## AgCoIrO6 in P-31c
r2SCAN+U results
average Bader volume of Ag: 14.3 Å3
average Bader volume of Co: 6.9 Å3
average Bader volume of Ir: 10.3 Å3
average Bader volume of O: 11.2 Å3

## AgCuSi2Sr in I-4m2, #119
r2SCAN results
average Bader volume of Sr: 17.6 Å3
average Bader volume of Cu: 15.9 Å3
average Bader volume of Ag: 20.2 Å3
average Bader volume of Si: 20.1 Å3

## O9Pb3TiZr2 in Cm, #8
r2SCAN results
average Bader volume of Pb: 21.1 Å3
average Bader volume of Zr: 10.0 Å3
average Bader volume of Ti: 7.3 Å3
average Bader volume of O: 13.5 Å3

## NiRhTa in P6_3/mmc, #194
r2SCAN results
average Bader volume of Ta: 12.7 Å3
average Bader volume of Ni: 12.4 Å3
average Bader volume of Rh: 16.3 Å3